Simulation summary

LDA run on tetragonal Nb-Cu compound Nb5Cu(110) surface (P4/mmm), film 9.3 angstroms in thickness (remark: doubtful: it includes the strain energy of another functional's geometry) finished: surface energy per unit area = 2.57 J/m^2
LDA run on hexagonal Ca-Zn-Al compound Ca2Zn3Al(10-10) surface (P63/mmc), film 14.5 angstroms in thickness (remark: doubtful: it includes the strain energy of another functional's geometry) finished: surface energy per unit area = 1.27 J/m^2